At the r2SCAN+rVV10 level, the TiW (111) [bcc (111)]/InGaZnO₄ (112̄0) interface shows a shortest nearest-neighbor distance across the interface of 1.87 Å and an interfacial dipole shift of -0.78 eV.